HfO$_2$ (Pca2$_1$), pair made of hafnium-site zirconium and hafnium-site zirconium, charge -1, spin 1/2, about C1 symmetry, nucleus: O with 2 Hf at 2.01 to 2.08 Å and 1 Zr at 2.19 Å, 3.58 Å from the atom with the most spin
functional: r2SCAN on HSE06 geometries
remark: the electron may be partly the host's own
¹⁷O quadrupole coupling constant: 1.66 MHz
Voronoi atomic spin population ρ: 0.059 electrons

HfO$_4$Si (I4$_1$/amd), pair made of hafnium-site lanthanum and hafnium-site lanthanum, charge -1, spin 1/2, about C2h symmetry, nucleus: O with 1 Si at 1.61 Å, 1 Hf at 2.16 Å and 1 La at 2.27 Å, 4.18 Å from the atom with the most spin, mean of 2 alike
functional: DD-PBE0 on HSE06 geometries
remark: the sign means little, as η is near 1
¹⁷O quadrupole coupling constant: -2.59 MHz

sapphire (Al$_2$O$_3$), pair made of oxygen-site carbon and aluminum-site hafnium, charge 0, spin 1/2, about C1 symmetry, nucleus: O with 3 Al at 1.84 to 1.99 Å and 1 Hf at 2.06 Å, 4.05 Å from the atom with the most spin
functional: r2SCAN on HSE06 geometries
¹⁷O quadrupole coupling constant: 2.17 MHz
Voronoi atomic spin population ρ: 0.027 electrons

anatase (O$_2$Ti), titanium-site cobalt, charge -1, spin 2, about Cs symmetry, nucleus: O with 2 Ti at 1.87 to 1.88 Å and 1 Co at 2.09 Å, 2.09 Å from the atom with the most spin
functional: r2SCAN on HSE06 geometries
¹⁷O quadrupole coupling constant: 1.58 MHz
Voronoi atomic spin population ρ: 0.100 electrons

β-Ga$_2$O$_3$, pair made of gallium-site iron and gallium-site tin, charge +1, spin 5/2, on the Ga site with 6 O at a mean 2.00 Å and the Ga site with 6 O at a mean 2.00 Å, about C1 symmetry, nucleus: O with 2 Ga at 1.84 Å and 1 Fe at 1.93 Å, 1.93 Å from the atom with the most spin
functional: r2SCAN on HSE06 geometries
¹⁷O quadrupole coupling constant: 5.44 MHz
Voronoi atomic spin population ρ: 0.143 electrons

monoclinic O$_2$Zr, pair made of oxygen-site chlorine and a hydrogen interstitial, charge +1, spin 1/2, on the O site with 3 Zr at a mean 2.09 Å, about C1 symmetry, nucleus: O with 4 Zr at 2.15 to 2.25 Å, 2.17 Å from the atom with the most spin
functional: r2SCAN on HSE06 geometries
remark: this charge is never the stable one
¹⁷O quadrupole coupling constant: -1.11 MHz
Voronoi atomic spin population ρ: 0.035 electrons

cassiterite (O$_2$Sn), pair made of tin-site indium and tin-site indium, charge 0, spin 1, about Cs symmetry, nucleus: O with 2 Sn at 2.16 to 2.18 Å and 1 In at 2.30 Å, 3.33 Å from the atom with the most spin
functional: r2SCAN on HSE06 geometries
¹⁷O quadrupole coupling constant: -9.84 MHz
Voronoi atomic spin population ρ: 0.724 electrons

MgO (Fm-3m), pair made of magnesium-site boron and a vacant oxygen site, charge +2, spin 1/2, about Cs symmetry, nucleus: O with 6 Mg at 2.08 to 2.13 Å, 3.67 Å from the atom with the most spin
functional: r2SCAN on HSE06 geometries
¹⁷O quadrupole coupling constant: -0.64 MHz
Voronoi atomic spin population ρ: 0.018 electrons

bixbyite In2O3 (Ia-3), Mg on In's site next to Mo on In's site, charge +1, spin 1/2, on the In site with 6 O at a mean 2.18 Å and the In site with 6 O at a mean 2.19 Å, about C1 symmetry, nucleus: O with 1 Mo at 1.94 Å and 3 In at 2.29 to 2.32 Å, 1.94 Å from the atom with the most spin
functional: r2SCAN on HSE06 geometries
¹⁷O quadrupole coupling constant: 2.66 MHz
Voronoi atomic spin population ρ: 0.049 electrons

rutile GeO$_2$ (P4$_2$/mnm), germanium-site rhodium, charge 0, spin 1/2, about D2h symmetry, nucleus: O with 2 Ge at 1.86 to 1.89 Å and 1 Rh at 1.95 Å, 1.95 Å from the atom with the most spin, mean of 4 alike
functional: r2SCAN on HSE06 geometries
¹⁷O quadrupole coupling constant: 7.88 MHz
Voronoi atomic spin population ρ: 0.040 electrons

bixbyite O$_3$Y$_2$, pair made of a vacant yttrium site and a hydrogen interstitial, charge -1, spin 1/2, on the Y site with 6 O at a mean 2.28 Å, about C1 symmetry, nucleus: O with 4 Y at 2.28 to 2.35 Å, 2.81 Å from the atom with the most spin
functional: r2SCAN on HSE06 geometries
remark: this charge is never the stable one; the sign means little, as η is near 1
¹⁷O quadrupole coupling constant: 1.27 MHz

wurtzite OZn, zinc-site ruthenium, charge 0, spin 2, about Cs symmetry, nucleus: O with 4 Zn at 1.96 to 1.98 Å, 5.0 Å from the atom with the most spin, mean of 4 alike
functional: DD-PBE0 on HSE06 geometries
remark: the sign means little, as η is near 1
¹⁷O quadrupole coupling constant: 0.28 MHz

ordered Hf$_{0.5}$Zr$_{0.5}$O$_2$ (Pc), pair made of hafnium-site gallium and hafnium-site tungsten, polar orthorhombic phase, Hf and Zr in alternate (001) planes, charge -2, spin 3/2, about C1 symmetry, nucleus: O with 1 Zr at 2.11 Å, 1 Hf at 2.12 Å and 1 W at 2.12 Å, 2.12 Å from the atom with the most spin
functional: PBEsol on HSE06 geometries
remark: the sign means little, as η is near 1
¹⁷O quadrupole coupling constant: 1.90 MHz

α-quartz O$_2$Si (P3$_2$21), pair made of silicon-site zirconium and interstitial oxygen, charge +1, spin 1/2, about C1 symmetry, nucleus: O with 1 O at 1.31 Å and 1 Zr at 2.32 Å, part of the defect and with the most spin
functional: r2SCAN on HSE06 geometries
¹⁷O quadrupole coupling constant: 16.7 MHz
Voronoi atomic spin population ρ: 0.625 electrons